Computed values

GGA-PBEsol run on Ca2Cu2Si (No. 15) finished: V/N = 19.0 Å^3/atom
SevenNet-l3i5 (machine-learned potential) run on Th2PAsO (P2/m) finished: V/N = 23.5 Å^3/atom
MS-PBEl run on ordered K2PtTe1.5Se0.5 (No. 8) finished: V/N = 32.8 Å^3/atom
Stillinger-Weber (force field) run on ordered Cd0.2Hg0.8Se0.2S0.2Te0.6 (No. 6) finished: V/N = 30.7 Å^3/atom
GGA-PBEsol run on ordered Zr1.5Ti0.5Ge (No. 42) finished: V/N = 18.6 Å^3/atom
GGA-PBEsol run on LiFeTi2O6 (R3) (remark: not the ground state) finished: V/N = 10.0 Å^3/atom
PET-MAD-S 1.6 (machine-learned potential) run on Cs2SiF2Br2Cl2 (No. 69) finished: V/N = 30.0 Å^3/atom
PET-OMat-S (machine-learned potential) run on Na2CdSnS4 (No. 82) finished: V/N = 27.8 Å^3/atom